Crystal; Case; Theory; Remark; +1/-1 trap level above the valence band edge of amorphous InGaZn4O7 [eV]
missing O atom with N added, near the boundary of amorphous Al2O3 on amorphous InGaZn4O7; in the amorphous Al2O3, 0.2 Å away from interface 1; DFT-r2SCAN; "one site in one model; the glass itself may hold the carrier; the same calculation in HSE06 missed its lab check"; 0.34
interstitial H near the interface of amorphous HfO2 on amorphous InGaZn4O7; 5.8 Å into the amorphous InGaZn4O7 from interface 1, bonded to 1 O at charge +1, bonded to 1 In at charge -1; DFT-r2SCAN; "one site in one model; one charge is only metastable; the glass itself may hold the carrier; the same calculation in HSE06 missed its lab check"; 2.24